{"compound": "Ba2SnTiO6", "space_group": "Fm-3m", "system": "-2% biaxial strain in the (001) plane", "method": "PET-OMAD-S (machine-learned potential)", "E(ε) − E(0) [meV per atom]": 10.96, "mean in-plane normal stress in the tension-positive convention [GPa]": -6.891}
{"compound": "trigonal Ag₂AuI₃", "space_group": "P-3m1, No. 164", "method": "PBE", "remark": "doubtful", "density of states within about 0.2 eV of the Fermi energy [states/eV per atom]": 0.202}